DFT results

Formula  Space group  Theory  Remark  Ti3Fe2Zn–Ti3Fe2In mixing energy (P4/mmm endmembers as reference) [meV per atom]
tetragonal Ti6Fe4ZnIn  I4/mmm, No. 139  BLYP  doubtful: it includes the strain energy of another functional's geometry  12.47